* P-4m2 phase of Si3Ge with bismuth substituted for 6.25% of its germanium atoms (7.5×10²⁰ dopants per cm³), ordered alloy, periodic array of neutral dopants, at the undoped r2SCAN lattice: DFT-r2SCAN (remark: the same calculation in HSE06 missed its lab check) relative change in optical effective mass due to spin-orbit coupling for the undoped host with rigid bands at the same electron density 0.0 %
* a free-standing (110) film of 8 cation layers cut from polar orthorhombic (Pca21) ZrO2, polar axis c, with 2 × (O replaced by 2 F) on each face per 37 Å² cell: LDA on r²SCAN+rVV10 geometries (remark: not checked against measurements) surface energy γ (mean of both faces, relative to the crystal and free HF and H2O at 0 K) -0.4 J m⁻², energy above the monoclinic bulk (space group P21/c), with HF and H2O referenced to the free molecules at 0 K -86.6 meV per cation, energy of the parent bulk crystal relative to the bulk monoclinic (P21/c) phase 40.1 meV per cation, energy of the exchange reaction between the bare film and HF, evolving H2O, per O replaced by 2 F (negative if exothermic) -2.505 eV, magnitude of the vacuum-level step across the film 0.01 eV
* amorphous phase of In-Ga-Zn-O with 2:3:1 cation stoichiometry, Ga atom (bonded to 4 O; 3.21 Å from the defect) at interstitial H (charge -1; as a hydroxyl; nearest metals Ga at 2.5 Å, Ga at 2.7 Å, In at 2.8 Å, In at 3.0 Å and Ga at 3.2 Å): DFT-r2SCAN (remark: not checked against measurements; a learned potential made the glass; it may ionize in a larger cell; metals trap two of the electrons, and in HSE06 such forms are almost never as stable as charge +1; without the cell's charged background, about 0.2 eV higher per unit of positive charge; with the core hole its sign may differ) Ga 1s XPS binding energy shift (initial-state approximation) referenced to the mean of all Ga sites in the defect-free film -0.21 eV, initial-state Ga 1s core-level shift (CLS) from the same atom's binding energy in the pristine structure 0.08 eV
* amorphous HfO2 on amorphous InGaZnO4, Hf atom (bonded to 4 O at 1.95 to 2.01 Å and 1 F at 2.30 Å; bonded to the added F; 1.4 Å into the amorphous HfO2 from the interface) at an O vacancy with added F (charge +1; 0.8 Å into the amorphous InGaZnO4 from the interface) in a stack: HSE06 ΔSCF (remark: atoms' shifts narrowly missed their lab check; one small model of the interface; includes a wider rearrangement of the stack; atoms move off their sites; the frozen core made Hf's shifts 21% too large in test molecules) Hf 4f binding energy shift relative to the average inside the defect-free amorphous HfO2 0.47 eV
* α-cristobalite SiO2(101) surface with 4.9 F atoms per nm², recoil ejection of O from the surface, kick 25° from the outward normal at a random open azimuth to the O atom, which has 2 O-Si bonds to the surface and lies 1.42 Å below the highest atom, 1.63 nm² cell at 0 K, one trajectory after a recoil of 14.03 eV: r²SCAN molecular dynamics force pulling the O atom back toward the surface at 57.24 fs 0.21 eV/Å
* intermediate in the aqueous cleavage of the Si-C bond of Si(OH)3-CH3 (a cluster model of a low-k organosilicate) by HF2⁻, 3 further explicit waters, etchant at 1 mol/L, associative path; at this point: adduct: ωB97M-V/SMD//B3LYP-D4 Si(central)–C(leaving) Wiberg index 0.78, q_IAO(central Si) 1.81 e, IAO partial charge of the leaving carbon atom -0.92 e, Si-F Wiberg bond order (new bond) 0.44
* aqueous conversion of [Ni(C2H3O2)(OH)(H2O)4] (octahedral, triplet, ligand bound by 1 carboxyl O) to [Ni(C2H3O2)(OH)(H2O)3] (octahedral, triplet, ligand bound by 2 carboxyl O), balanced by liquid water; ligand, in any protonation state: acetate: PBE0-D3(BJ)/SMD//B3LYP-D4 with no outer waters (remark: not checked against measurements) standard free energy change ΔG° at 25 °C -2.8 kJ/mol
* gaseous Ga(OAc)2, name: bis(acetato)gallium: binary-encounter-Bethe (BEB) theory on Hartree-Fock orbitals with an ωB97M-V threshold (remark: not checked against measurements) total electron impact ionisation cross-section at 10 eV 0.204 Å², total electron impact ionisation cross-section at 12 eV 0.406 Å², total electron impact ionisation cross-section at 15 eV 1.12 Å², total electron impact ionisation cross-section at 20 eV 3.76 Å², total electron impact ionisation cross-section at 30 eV 8.77 Å², total electron impact ionisation cross-section at 50 eV 13.8 Å²
* Te-alloyed polar Pca2₁ HfO2 with Te on 12.5% of cation sites, stress-free, one quasi-random Hf28Te4O64 cell: DFT-HSE06 (remark: not checked against measurements) orientationally averaged ε∞ 4.65
* monoclinic InAl7N8 (Cm), Ar_i defect, an ordered alloy, with the pure elements as reservoirs: r²SCAN with HSE06 band edges (remark: a lower state may be missing; not checked against measurements) defect formation enthalpy with the Fermi energy at midgap 9.53 eV, lowest-formation-energy charge state at midgap 0.00 e
* single interstitial Mo atom in a-La2O3, charge +4, Fermi level at mid-gap, mean over cells' lowest sites: HSE06 on r²SCAN geometries (remark: not checked against measurements; a learned potential made the glass; the glass settled further in some cells; this method may prefer other sites) solution energy relative to a free Mo atom -5.92 eV
* fourth transition state in the aqueous cleavage of the Si-N bond of Si(NH2)F2-N(SiH3)2 (a cluster model of silicon nitride) by OH⁻, 3 further explicit waters, etchant at 1 mol/L, associative path; at this point: H transfer: ωB97M-V/SMD//B3LYP-D4 Si(central)–N(leaving) Wiberg index 0.43, q_IAO(central Si) 1.85 e, IAO partial charge of the leaving nitrogen atom -1.19 e
* Si, Ni_Si defect, net spin 1 μB at charge -1 and 2 μB at charge -2: HISS (remark: the spin is unsure; the carrier changes its orbital on the way; such barriers missed their lab check, and real ones can be far lower) ΔEb for electron capture, q = -1 (classical, from potential energy curves along the configuration coordinate) 0.05 eV, nonradiative electron capture barrier in the Marcus approximation, charge state -1 before capture 0.05 eV, nonradiative hole capture barrier in the Marcus approximation, charge state -2 before capture 1.85 eV
* reaction cyclo[CH(Si)CHCHCHCH]* → (Cp)* + Si* on Si-terminated IrSi(011) (axes b < a < c): RPBE//rev-vdW-DF2 (remark: not checked against measurements) energy of reaction with all species adsorbed separately 0.03 eV
* cubic Ir (Fm-3m), Te_Ir defect: DFT-r2SCAN Ω_rel (supercell size: 216 sites) 6.2 Å3, shortest defect–Ir distance 2.77 angstrom, net atomic charge of the Te defect atom from Bader analysis 0.73 e
* gaseous Ni(MeCp)2, name: bis(methylcyclopentadienyl)nickel: ωB97M-V//ωB97X-D3(BJ) 2S+1 (ground state) 3
* electron attachment to an isolated MgI(OH) molecule with dissociation into neutral MgI and the OH⁻ anion: PBE0-D3(BJ)//ωB97X-D3(BJ) (remark: not checked against measurements) 0 K thermochemical limit for the reaction 2.76 eV
* hydroxylated anatase TiO2(001), with 4.7 terminal OH per nm², Ti atom (in C9H21O6Ti; bonded to 3 O, and to 2 O of the surface) of the adsorbed product of the step O-Ti(OiPr)3* + O3 → O-Ti(OiPr)2(OCMe2-OOOH)* (earlier: Ti(OiPr)4 binds at O-H and loses OiPr as iPrOH), coverage 0.78 per nm²: r²SCAN ΔSCF on r²SCAN+rVV10 geometries (remark: its lab check passed, but had no case like this; the real surface's full reconstruction is left out; its calibration, in a metal, may not carry over; the product may have lower forms; less sure for a transition metal in a compound) BE(Ti 2p3/2) relative to E_vac of the surface prior to adsorption (single-line experimental calibration) 462.64 eV
* wurtzite GaN with Mg on 18.8% of the cation sites and compensating vacancies on 6.25% of the N sites, stress-free, one quasi-random Ga39Mg9N45 cell, single domain: DFT-HSE06 (remark: not checked against measurements) elastic stiffness constant C11 269 GPa, elastic stiffness constant C12 109 GPa, elastic stiffness constant C13 84 GPa, elastic stiffness constant C33 297 GPa, elastic stiffness constant C44 75 GPa
* zinc-blende GeSi, Sr_Si defect: r²SCAN with HSE06 band edges (remark: a charge may not be stable) lower end of the stable charge-state range -2 e
* Kr–Ba pair (neutral atoms, isolated), lowest electronic state found, spin-unrestricted: scalar-relativistic r²SCAN ⟨S**2⟩ at r = 0.8 Å 0.00, ⟨S**2⟩ at r = 0.9 Å 0.00, ⟨S**2⟩ at r = 1 Å 0.00, ⟨S**2⟩ at r = 1.1 Å 0.00, ⟨S**2⟩ at r = 1.2 Å 2.01, ⟨S**2⟩ at r = 1.3 Å 1.00
* NH2/H-terminated AlN(10-10) (one NH2 on each surface Al, one H on each surface N), gain peak (mostly the N-C stretch of CH2 bonded to C and N) in the infrared difference spectrum (after less before, reacting groups only, field normal to the surface, 20 cm-1 line width) of the step N-H* + Hf(NEtMe)4 → N-Hf(NEtMe)3* + HNEtMe, 0.9 nm² cell: r²SCAN+rVV10 (remark: noisy force constants; the product may have lower forms) harmonic vibrational wavenumber ν̃ 1166 cm^-1
* SiH2(NEt2)2 adsorbed on bare C54-TiSi2(001), coverage 0.64 per nm², intact: r²SCAN+rVV10 (remark: partly dissociated, with a bond stretched by over 18%; the thin slab distorts; the surface is metastable, as it has a lower form) Q_Bader(adsorbate), net -0.78 e, ΔΦ -0.40 eV
* one Au atom on a freestanding ML h-BN membrane with a single N-site vacancy (V_N), where it lands from above, in a periodic sheet of 71 atoms: HSE06+rVV10 on r²SCAN+rVV10 geometries ε_HOMO relative to E_vac on the atom's side -4.87 eV, energy of the lowest unoccupied state referenced to the atom-side vacuum level -1.94 eV
* gaseous As(SiH3)3, name: tris(silyl)arsine: ωB97M-V//ωB97X-D3(BJ) As 4p character of the orbital vacated on vertical ionization 64 %, H 1s character of the orbital vacated on vertical ionization 14 %, As 4s character of the orbital vacated on vertical ionization 10 %, Si 3p character of the orbital vacated on vertical ionization 9 %, hole-orbital RMS radius (vertical ionisation) 1.9 angstrom
* barium-doped HfO2 in the polar Pca2_1 phase, Ba on 6.25% of cation sites with compensating V_O on 3.12% of O sites, stress-free, one quasi-random Hf30Ba2O62 cell: DFT-r2SCAN (remark: not checked against measurements) K_VRH 185 GPa, shear modulus G (VRH) 99 GPa
* O2* → 2 O* on Cp-precovered Ru(0001) (1.3 Cp/nm²), 1.59 nm² cell: RPBE//rev-vdW-DF2 (remark: not checked against measurements; an adsorbed state may be short-lived; it may split as it lands) energy of reaction with all species adsorbed separately -3.44 eV
* hydroxylated monoclinic HfO2 (-111) facet with 2.3 terminal OH and 2.3 μ-OH groups per nm², O atom (in C12H15HfO; bonded to H and Hf, and to Hf of the surface; donating an H bond to O) of the adsorbed product of the step O-Hf(MeCp)2(OMe)* + H2O → O-Hf(MeCp)2(OH)* + MeOH (earlier: Hf(MeCp)2Me(OMe) binds at O-H and loses Me as CH4), coverage 0.76 per nm²: r²SCAN ΔSCF on r²SCAN+rVV10 geometries (remark: its lab check passed, but had no case like this; the product may have lower forms) BE(O 1s) relative to E_vac of the surface prior to adsorption (single-line experimental calibration) 536.95 eV, O 1s BE shift from the substrate signal 1.74 eV, O 1s core-level shift excluding final-state screening, relative to the same line of the substrate 0.93 eV, O 1s final-state shift vs. the substrate line 0.81 eV
* cubic HfC (Fm-3m), Cu_C defect: optB86b-vdW on r²SCAN geometries (remark: not checked against measurements) defect formation energy of dissolved Cu, carbon chemical potential from diamond, Cu from its bulk 3.37 eV
* AlCl4 adsorbed on Al/Sc-terminated Al3Sc(111): rev-vdW-DF2 (remark: some starts fell apart, so it may be short-lived) smallest bond length between Cl of the adsorbate and Al of the surface 2.77 angstrom, smallest bond length between Cl of the adsorbate and Sc of the surface 2.62 angstrom, longest Al-Cl bond length in the adsorbate 2.22 angstrom
* CrB-type ScSi: r²SCAN+rVV10//rev-vdW-DF2 (remark: not checked against measurements; counts from a magnetic state of an element, which rev-vdW-DF2 finds nonmagnetic) Gibbs energy of formation, harmonic approximation, 200 °C -0.882 eV atom⁻¹, Gibbs energy of formation, harmonic approximation, 300 °C -0.879 eV atom⁻¹, Gibbs energy of formation, harmonic approximation, 400 °C -0.875 eV atom⁻¹
* bixbyite In2O3 (Ia-3), P_O defect, charge +1, P relaxed off the site, no free-carrier scattering, 1e20 defects/cm³: PBEsol (partly with r²SCAN force constants) + T-matrix and Boltzmann transport (remark: the same calculation in r2SCAN missed its lab check on dopants that give free carriers; the defect's scattering is probably a little low) phonon thermal conductivity at 300 K with mean free paths limited to 20 nm by boundary scattering 3.02 W/(m·K), phonon thermal conductivity at 300 K with mean free paths limited to 100 nm by boundary scattering 4.59 W/(m·K), phonon thermal conductivity at 300 K with mean free paths limited to 1000 nm by boundary scattering 7.38 W/(m·K)